DFT results

r²SCAN gives Ga4La2Sc3 (space group P21/c, monoclinic) an atomic volume of 24 Å3/atom. r²SCAN predicts that BCTa4 (space group P2/m, monoclinic) has an atomic volume of 14 Å3/atom. r²SCAN gives KO2RbTl2 (space group Cm, monoclinic) an atomic volume of 25 Å3/atom. r²SCAN predicts that Cr9Ta4 (space group R-3m, rhombohedral) has an atomic volume of 14 Å3/atom. r²SCAN gives AlGeW (space group I4mm, tetragonal) an atomic volume of 15 Å3/atom. r²SCAN predicts that BiPd6Se (space group R-3m, rhombohedral) has an atomic volume of 17 Å3/atom. r²SCAN+rVV10 predicts that Ac2PuS6Tl3 (space group C2/m, monoclinic) has an atomic volume of 30 Å3/atom. r²SCAN gives AuMgPtZn (space group I-4m2, tetragonal) an atomic volume of 15 Å3/atom. r²SCAN gives IrPt5Zn6 (space group P2/m, monoclinic) an atomic volume of 14 Å3/atom. r²SCAN+rVV10 gives C10H12AgN5O3 (space group C2/c) an atomic volume of 10 Å3/atom. r²SCAN+rVV10 gives Ca6Sb2PS (space group P21/c) an atomic volume of 29 Å3/atom. r²SCAN gives CaRuGe3 (space group P63/mmc) an atomic volume of 19 Å3/atom.